CeCmO<sub>4</sub> in P4/nmm / r2SCAN meta-GGA / compression modulus 178 GPa
InBO<sub>2</sub> in R-3 / r2SCAN meta-GGA / compression modulus 37 GPa
Ba2RhPd in R-3m / r2SCAN meta-GGA / compression modulus 15 GPa
CsDySe2 in R-3m / r2SCAN+rVV10 / compression modulus 41 GPa
Ag2Ga2TeSe3 in C2 / r2SCAN+rVV10 / compression modulus 56 GPa
ScBaO<sub>3</sub> in Pm-3m / r2SCAN meta-GGA / compression modulus 127 GPa
Nb<sub>4</sub>SnSrO<sub>12</sub> in P-1 / r2SCAN meta-GGA / compression modulus 93 GPa
Hf<sub>5</sub>Ge<sub>2</sub>Si<sub>3</sub>O<sub>20</sub> in I-4 / r2SCAN meta-GGA / compression modulus 249 GPa
ZrScP<sub>2</sub> in I4<sub>1</sub>/amd / r2SCAN meta-GGA / compression modulus 123 GPa
Zr2Te in P4/nmm / GGA-PBEsol / compression modulus 79 GPa
BeSi<sub>34</sub>B<sub>2</sub>C<sub>36</sub> in Cm / r2SCAN meta-GGA / compression modulus 227 GPa
LiW8Si16N32 in Cm / r2SCAN meta-GGA / compression modulus 100 GPa
HfTe4 in P4/nbm / r2SCAN+rVV10 / compression modulus 36 GPa
BiBa<sub>3</sub>O in Pm-3m / r2SCAN+rVV10 / compression modulus 43 GPa
CsIr2B2 in Fddd / r2SCAN+rVV10 / compression modulus 142 GPa
Y4Mg3Si2 in P2/m / r2SCAN meta-GGA / compression modulus 53 GPa
ZnBe<sub>2</sub>Ir<sub>2</sub> in I4/mmm / r2SCAN meta-GGA / compression modulus 220 GPa
Cu<sub>16</sub>Sc<sub>6</sub>Si<sub>7</sub> in Fm-3m / DFT-LDA / compression modulus 156 GPa
Ni<sub>8</sub>WSb in R-3m / r2SCAN meta-GGA / compression modulus 214 GPa
T2-Al<sub>2</sub>MgC<sub>2</sub> / r2SCAN+rVV10 / compression modulus 145 GPa
Al<sub>22</sub>GdO<sub>34</sub> in P-1 / r2SCAN meta-GGA / compression modulus 166 GPa
IrAlO<sub>3</sub> in P6<sub>3</sub>/mmc / r2SCAN meta-GGA / compression modulus 257 GPa
Cs<sub>3</sub>VMo<sub>2</sub>S<sub>6</sub>O<sub>24</sub> in C2/m / r2SCAN+U / compression modulus 33 GPa
RbHf4B2BiSe2 in P63/mmc / r2SCAN+rVV10 / compression modulus 97 GPa
Mg18GeSe13S6 in R-3 / r2SCAN+rVV10 / compression modulus 71 GPa
MoTeO<sub>6</sub> in P2<sub>1</sub>/c / r2SCAN+U / compression modulus 79 GPa
Ba<sub>2</sub>XeO<sub>6</sub> in Fm-3m / r2SCAN meta-GGA / compression modulus 61 GPa
trisodium arsenide in Fm-3m / r2SCAN+rVV10 / compression modulus 28 GPa [experiment: Na3As (β): bulk modulus = 35.4 GPa]
SnBa<sub>2</sub>B<sub>6</sub>O<sub>12</sub> in R-3 / r2SCAN meta-GGA / compression modulus 51 GPa
TaCo<sub>20</sub>Se<sub>42</sub> in R-3 / r2SCAN+rVV10 / compression modulus 62 GPa
Al<sub>19</sub>ZrScB<sub>42</sub> in Pm / r2SCAN meta-GGA / compression modulus 192 GPa
YTm<sub>2</sub>SiO<sub>5</sub>N in Cc / r2SCAN meta-GGA / compression modulus 156 GPa